According to WC, Au2Cu in Cmmm (remark: doubtful: it includes the strain energy of another functional's geometry) has an energy relative to the I4/mmm order of 20.49 meV/atom. At the rSCAN level, Cs3H2F in Cmcm (remark: doubtful: it includes the strain energy of another functional's geometry) shows an energy relative to the I4/mmm order of -1.951 meV/atom. At the r2SCAN+D4 level, orthorhombic In4S3Si in Pmmm, #47 (remark: doubtful) shows an energy relative to the I4/mmm order of 8.970 meV/atom.